First-principles data

compound; space group; functional; result
hexagonal CsEuS2; P63/mmc; r2SCAN+rVV10; "mean Bader charge (Cs) 0.78 e; mean Bader charge (Eu) 1.77 e; mean Bader charge (S) -1.27 e"
monoclinic Ba6Te3SCl2; C2/m; r2SCAN+rVV10; "mean Bader charge (Ba) 1.32 e; mean Bader charge (Te) -1.49 e; mean Bader charge (S) -1.57 e; mean Bader charge (Cl) -0.94 e"
trigonal CsRbSeO3; P-3m1; DFT-r2SCAN; "mean Bader charge (Cs) 0.86 e; mean Bader charge (Rb) 0.88 e; mean Bader charge (Se) 1.92 e; mean Bader charge (O) -1.22 e"
tetragonal Sc2Au2Zn; P4/mbm; DFT-r2SCAN; "mean Bader charge (Sc) 1.66 e; mean Bader charge (Au) -1.61 e; mean Bader charge (Zn) -0.10 e"
tetragonal Ba2SrAl; P4/mmm; DFT-r2SCAN; "mean Bader charge (Ba) 0.89 e; mean Bader charge (Sr) -0.16 e; mean Bader charge (Al) -1.62 e"
TiMoB4; Immm; DFT-r2SCAN; "mean Bader charge (Ti) 1.54 e; mean Bader charge (Mo) 0.99 e; mean Bader charge (B) -0.63 e"
cubic ZrGa3; Pm-3m; DFT-r2SCAN; "mean Bader charge (Zr) 1.31 e; mean Bader charge (Ga) -0.44 e"
orthorhombic NiZr6N4; Cmcm; DFT-r2SCAN; "mean Bader charge (Ni) -2.11 e; mean Bader charge (Zr) 1.66 e; mean Bader charge (N) -1.96 e"
orthorhombic V12IrAl3; Pmmm; DFT-r2SCAN; "mean Bader charge (V) 0.30 e; mean Bader charge (Ir) -2.42 e; mean Bader charge (Al) -0.39 e"
C11H11NO4; P21; r2SCAN+rVV10; "mean Bader charge (C) 0.40 e; mean Bader charge (H) 0.16 e; mean Bader charge (O) -1.21 e; mean Bader charge (N) -1.30 e"
monoclinic LuHfF7; P21; DFT-r2SCAN; "mean Bader charge (Lu) 2.42 e; mean Bader charge (Hf) 2.94 e; mean Bader charge (F) -0.77 e"
rhombohedral Be2GeO4; R-3; DFT-r2SCAN; "mean Bader charge (Be) 1.77 e; mean Bader charge (Ge) 2.50 e; mean Bader charge (O) -1.51 e"
trigonal NaAgZrCl6; P-31c; r2SCAN+rVV10; "mean Bader charge (Na) 0.89 e; mean Bader charge (Ag) 0.64 e; mean Bader charge (Zr) 2.47 e; mean Bader charge (Cl) -0.67 e"
Y8RhCu2; C2/m; DFT-r2SCAN; "mean Bader charge (Y) 1.08 e; mean Bader charge (Rh) -3.39 e; mean Bader charge (Cu) -2.63 e"
Ba5Y8Ni4O21; I4/m; r2SCAN+U; "mean Bader charge (Ba) 1.53 e; mean Bader charge (Y) 2.18 e; mean Bader charge (Ni) 1.19 e; mean Bader charge (O) -1.42 e"
monoclinic CaLa2ZrAs4; P2/m; r2SCAN+rVV10; "mean Bader charge (Ca) 1.40 e; mean Bader charge (La) 1.63 e; mean Bader charge (Zr) 1.83 e; mean Bader charge (As) -1.62 e"
orthorhombic C10H4ClNO2S2; Pnma; r2SCAN+rVV10; "mean Bader charge (C) 0.24 e; mean Bader charge (H) 0.09 e; mean Bader charge (O) -1.15 e; mean Bader charge (N) -1.32 e; mean Bader charge (S) 0.73 e; mean Bader charge (Cl) -0.63 e"
monoclinic Ba4GeBi; C2/c; DFT-r2SCAN; "mean Bader charge (Ba) 0.98 e; mean Bader charge (Ge) -1.95 e; mean Bader charge (Bi) -1.96 e"
orthorhombic RbGd2AgS4; Cmcm; r2SCAN+rVV10; "mean Bader charge (Rb) 0.81 e; mean Bader charge (Ag) 0.27 e; mean Bader charge (Gd) 1.93 e; mean Bader charge (S) -1.23 e"
monoclinic RhPt2Ga8; C2/m; DFT-r2SCAN; "mean Bader charge (Rh) -0.82 e; mean Bader charge (Pt) -1.16 e; mean Bader charge (Ga) 0.39 e"
cubic BaGd2O4; Fd-3m; DFT-r2SCAN; "mean Bader charge (Ba) 1.53 e; mean Bader charge (Gd) 2.11 e; mean Bader charge (O) -1.43 e"
triclinic NaFe2(SO3)2(OH)·H2O; P-1; r2SCAN+U+rVV10; "mean Bader charge (Na) 0.90 e; mean Bader charge (Fe) 1.53 e; mean Bader charge (H) 0.62 e; mean Bader charge (S) 2.60 e; mean Bader charge (O) -1.38 e"
monoclinic Ca2Ga3Sn; Cm; DFT-r2SCAN; "mean Bader charge (Ca) 1.33 e; mean Bader charge (Ga) -0.60 e; mean Bader charge (Sn) -0.88 e"
triclinic K2Hg2NiBr8; P-1; r2SCAN+U+rVV10; "mean Bader charge (K) 0.86 e; mean Bader charge (Hg) 0.71 e; mean Bader charge (Ni) 1.00 e; mean Bader charge (Br) -0.52 e"
La2Ni4SbAs3; P-4m2; DFT-r2SCAN; "mean Bader charge (La) 1.55 e; mean Bader charge (Ni) -0.21 e; mean Bader charge (Sb) -0.10 e; mean Bader charge (As) -0.72 e"
Y7GeS5; Cmcm; DFT-r2SCAN; "mean Bader charge (Y) 1.57 e; mean Bader charge (Ge) -2.39 e; mean Bader charge (S) -1.72 e"
rhombohedral Sc3WFe8; R3m; DFT-r2SCAN; "mean Bader charge (Sc) 1.46 e; mean Bader charge (W) -0.16 e; mean Bader charge (Fe) -0.53 e"
triclinic C15H15N3O2; P-1; r2SCAN+rVV10; "mean Bader charge (C) 0.23 e; mean Bader charge (H) 0.10 e; mean Bader charge (O) -1.23 e; mean Bader charge (N) -0.83 e"
triclinic ZnMo2O4; P-1; r2SCAN+U; "mean Bader charge (Zn) 0.68 e; mean Bader charge (Mo) 2.15 e; mean Bader charge (O) -1.25 e"
rhombohedral Na3LiTl4Br8; R-3m; r2SCAN+rVV10; "mean Bader charge (Na) 0.87 e; mean Bader charge (Li) 0.92 e; mean Bader charge (Tl) 0.66 e; mean Bader charge (Br) -0.77 e"
triclinic Cu2V7S12; P-1; DFT-r2SCAN; "mean Bader charge (Cu) 0.68 e; mean Bader charge (V) 1.50 e; mean Bader charge (S) -0.99 e"
tetragonal Hf5BN4; I4/m; DFT-r2SCAN; "mean Bader charge (Hf) 2.01 e; mean Bader charge (B) -2.18 e; mean Bader charge (N) -1.96 e"